Calculated properties

As measured, PbS (Fm-3m) has a = 5.936 Å (cubic, 299 K) and a density of 7.5 g/cm³ (300 K). With DFT (PBEsol), we obtain for galena (PbS) a lattice constant a of 5.904 Å, a density of 7.722 g/cm³, a mean distance to the nearest neighbour of 2.952 Å and a shortest distance between two atoms of 2.952 Å.
With PET-MAD-S 1.6+D3(BJ) (machine-learned potential), we obtain for a (001)-oriented surface of tetragonal scheelite BiVO4 (8.7 Å thick layer) a surface energy of 0.66 J/m².
Calculations on a (11-20)-oriented surface of ordered Hg0.25Mg0.75S0.5Se0.5 [P3m1, No. 156] (10.4 Å thick layer) with DFT (PBEsol) yield a surface energy of 0.44 J/m².
With DFT (PBEsol), we obtain for Li5LaSi4 [P4/m, No. 83] a computed band gap of 0.00 eV.
Calculations on Mn incorporated on the Fe sublattice in epsilon-FeSi [P213, No. 198] (Mn doping level: 12.5%) with DFT-LDA yield a net spin moment of the cell of 5.038 μB and a largest spin moment on one atom of 1.604 μB.
Calculations on neutral C at an interstitial site in V6O7F5 [Amm2, No. 38] (36-atom supercell) with DFT (PBE) yield a density of states within about 0.4 eV of the Fermi level of 0.469 states/eV per atom, a spin polarisation near the Fermi level of 97.86 %, a net spin moment of the cell of 20 μB and a largest spin moment on one atom of 2.018 μB.
In experiments on MgGeO3 (phase not stated), the formation enthalpy is -1208.3 kJ/mol (298 K). With MS2, we obtain for MgGeO3 [R32, No. 155] (remark: doubtful: it includes the strain energy of another functional's geometry) a formation energy of -2.16 eV per atom.
Calculations on a (100)-oriented surface of SrZnNF [P4/nmm, No. 129] (3.7 Å thick layer) with DFT (PBEsol) yield a surface energy of 0.70 J/m².
Calculations on SnGe5C6 [P31m, No. 157] with DFT-LDA yield an energy of mixing from SnC and GeC in the P63mc structure of 19.00 meV/atom, a shear modulus (Hill average) of 156.4 GPa, a Young's modulus (Hill average) of 367.1 GPa, a highest zone-centre vibration of the computed cell of 767.6 cm⁻¹, a Poisson's ratio (Hill average) of 0.174 and a Vickers hardness (empirical estimate) of 23.61 GPa.
Calculations on a (001) film of LuN (approx. thickness 10 Å, Ti instead of the outermost Lu) with PW91 yield a density of states within about 0.2 eV of the Fermi level of 0.326 states/eV per atom.
With MACE-MPA-0 (machine-learned potential), we obtain for Ti2PtPdSi2 [Pmn21] a shear modulus (Hill average) of 83.44 GPa, a Young's modulus (Hill average) of 216.5 GPa, a Poisson's ratio (Hill average) of 0.297, a longitudinal speed of sound in a polycrystal of 5.869 km/s, a transverse speed of sound in a polycrystal of 3.152 km/s and an elastic Debye temperature of 425.4 K.
Calculations on YInScAlO6 [R3, No. 146] with DFT (PBEsol) yield a bulk modulus of 167 GPa.